Calculated properties

[HSE06+D3] CsLa2I4Cl (space group I4/mcm): computed band gap Eg = 0.71 eV
[r²SCAN] La₂MgMnNi₈ (space group I4̄2d, No. 122): computed band gap Eg = 0.00 eV